First-principles data

fluorite-type stannic oxide (Fm-3m, no. 225) by rigid-ion Morse (force field) -> energy relative to the C2/c structure -88.15 meV/atom
alpha-quartz silicon dioxide (P3_221, no. 154) by non-SCC DFTB (tight binding) -> energy relative to the C2/c structure -6.82 meV/atom
LiNbO3-type lithium tantalate, initial space group Cc by GGA-PBE -> energy relative to the C2/c structure -44.53 meV/atom
ferroelectric LN (R3c, no. 161) by MACE-MPA-0 (machine-learned potential) -> energy relative to the C2/c structure -32.02 meV/atom